Calculated properties

Crystal	Space group	Functional	Result
monoclinic Ba1 F5 Pd1	C2/c, #15	HSE06 hybrid DFT	maximum absolute site-projected moment within Pd spheres 0.56 μB
triclinic Ba8 Cu8 O19	P1, #1	HSE06 hybrid DFT	maximum absolute site-projected moment within Cu spheres 0.61 μB; maximum absolute site-projected moment within O spheres 0.16 μB
monoclinic Cl1 Cs1 O2 Rb1	Cm, #8	HSE06 hybrid DFT	maximum absolute site-projected moment within O spheres 0.32 μB
monoclinic Br3 V1	C2/c, #15	HSE06 hybrid DFT	maximum absolute site-projected moment within V spheres 1.79 μB
Ag3CoPd3O8	C2/m	HSE06 hybrid DFT	maximum absolute site-projected moment within Pd spheres 0.53 μB; maximum absolute site-projected moment within O spheres 0.26 μB
triclinic Ni1 O12 Te4	P1, #1	HSE06 hybrid DFT	maximum absolute site-projected moment within Ni spheres 1.69 μB
NiReF6	P-1	HSE06 hybrid DFT	maximum absolute site-projected moment within Ni spheres 1.75 μB; maximum absolute site-projected moment within Re spheres 1.52 μB
tetragonal O7 Rh1 Sr3 Ti1	I4mm, #107	HSE06 hybrid DFT	maximum absolute site-projected moment within Rh spheres 0.53 μB; maximum absolute site-projected moment within O spheres 0.17 μB
trigonal I6 Mn1 Pb2	P-31m, #162	HSE06 hybrid DFT	maximum absolute site-projected moment within Mn spheres 4.65 μB
cubic Cu1 Se8 Ti4	F-43m, #216	HSE06 hybrid DFT	maximum absolute site-projected moment within Ti spheres 0.23 μB
triclinic Ag2 H1 Na3 O14 P4	P-1, #2	HSE06 hybrid DFT	maximum absolute site-projected moment within Ag spheres 0.54 μB
triclinic Co5 Ni1 O12	P-1, #2	HSE06 hybrid DFT	maximum absolute site-projected moment within Co spheres 1.03 μB
K2CdNpO6	Fm-3m	HSE06 hybrid DFT	maximum absolute site-projected moment within O spheres 0.14 μB
monoclinic Cu1 Ge5 O14 Pb3	C2/c, #15	HSE06 hybrid DFT	maximum absolute site-projected moment within Cu spheres 0.75 μB
tetragonal Ir4 La9 O24 Rb1	I4/m, #87	HSE06 hybrid DFT	maximum absolute site-projected moment within Ir spheres 0.87 μB; maximum absolute site-projected moment within O spheres 0.22 μB
monoclinic Cr1 Gd1 O6 V1	Cc, #9	HSE06 hybrid DFT	maximum absolute site-projected moment within Gd spheres 6.87 μB; maximum absolute site-projected moment within Cr spheres 1.62 μB